Q: What does r²SCAN give for the 121Sb Mössbauer spectrum of Dy5Au2Sb (I4/mcm)?
A: The Sb isomer shift relative to InSb is 1.71 mm/s, the Sb quadrupole coupling constant is 2.37 mm/s, the antimony electric field gradient (Vzz) is -5.40 ×10²¹ V/m² and the antimony electric field gradient (EFG) asymmetry parameter is 0.00.

Q: What does r2SCAN+rVV10 give for 121Sb Mössbauer spectroscopy of BiAu2Sb (Pmmn)?
A: The Sb isomer shift relative to InSb is -2.41 mm/s, the Sb quadrupole coupling constant is 1.36 mm/s, the antimony electric field gradient (Vzz) is -3.11 ×10²¹ V/m² and the antimony electric field gradient (EFG) asymmetry parameter is 0.00.

Q: What does r²SCAN give for 121Sb Mössbauer spectroscopy of Bi2Pt7PdSb2 (I4/mmm)?
A: The Sb isomer shift relative to InSb is 0.45 mm/s, the Sb quadrupole coupling constant is 8.35 mm/s, the antimony electric field gradient (Vzz) is -19.0 ×10²¹ V/m² and the antimony electric field gradient (EFG) asymmetry parameter is 0.00.

Q: What does r2SCAN+rVV10 give for the 121Sb Mössbauer spectrum of Ba6Sb2AsN (P21/c)?
A: The Sb isomer shift relative to InSb is 0.98 mm/s, the Sb quadrupole coupling constant is 1.83 mm/s, the antimony electric field gradient (Vzz) is -4.18 ×10²¹ V/m² and the antimony electric field gradient (EFG) asymmetry parameter is 0.68.

Q: What does r²SCAN give for 121Sb Mössbauer spectroscopy of AlEu2SbO7 (Imma)?
A: The Sb isomer shift relative to InSb is 8.04 mm/s, the Sb quadrupole coupling constant is -5.49 mm/s, the antimony electric field gradient (Vzz) is 12.5 ×10²¹ V/m² and the antimony electric field gradient (EFG) asymmetry parameter is 0.21.

Q: What does r2SCAN+rVV10 give for the 121Sb Mössbauer spectrum of La6Sn2SbTe3 (C2/m)?
A: The Sb isomer shift relative to InSb is 1.17 mm/s, the Sb quadrupole coupling constant is -1.00 mm/s, the antimony electric field gradient (Vzz) is 2.29 ×10²¹ V/m² and the antimony electric field gradient (EFG) asymmetry parameter is 0.66.

Q: What does r2SCAN+rVV10 give for 121Sb Mössbauer spectroscopy of NaFr2Sb (P63/mmc)?
A: The Sb isomer shift relative to InSb is 0.70 mm/s, the Sb quadrupole coupling constant is 0.19 mm/s, the antimony electric field gradient (Vzz) is -0.43 ×10²¹ V/m² and the antimony electric field gradient (EFG) asymmetry parameter is 0.00.

Task: estimate the r²SCAN result for the 121Sb Mössbauer spectrum of BiPdSbO6 (P312).
Answer: Sb isomer shift relative to InSb 7.20 mm/s, Sb quadrupole coupling constant -2.36 mm/s, antimony electric field gradient (Vzz) 5.38 ×10²¹ V/m² and antimony electric field gradient (EFG) asymmetry parameter 0.00

Task: estimate the r2SCAN+rVV10 result for 121Sb Mössbauer spectroscopy of InTl2SbBr6 (R3).
Answer: Sb isomer shift relative to InSb -8.65 mm/s, Sb quadrupole coupling constant 2.59 mm/s, antimony electric field gradient (Vzz) -5.90 ×10²¹ V/m² and antimony electric field gradient (EFG) asymmetry parameter 0.00

Task: estimate the r²SCAN result for 121Sb Mössbauer spectroscopy of Ir2La5Sb (I4/mcm).
Answer: Sb isomer shift relative to InSb 1.39 mm/s, Sb quadrupole coupling constant 0.43 mm/s, antimony electric field gradient (Vzz) -0.98 ×10²¹ V/m² and antimony electric field gradient (EFG) asymmetry parameter 0.00

Task: estimate the r²SCAN result for 121Sb Mössbauer spectroscopy of In2ZnAu7Sb2 (I4/mmm).
Answer: Sb isomer shift relative to InSb -2.45 mm/s and Sb quadrupole coupling constant 0.98 mm/s

Task: estimate the r²SCAN result for the 121Sb Mössbauer spectrum of Li4RuSbO6 (C2).
Answer: Sb isomer shift relative to InSb 6.31 mm/s, Sb quadrupole coupling constant -1.19 mm/s, antimony electric field gradient (Vzz) 2.70 ×10²¹ V/m² and antimony electric field gradient (EFG) asymmetry parameter 0.53